Simulation summary

Ti$_2$NbSb (110) surface [P4/mmm], 7.3 Å thick film
functional: HSE06
remark: doubtful: it includes the strain energy of another functional's geometry
surface energy: 1.59 J/m²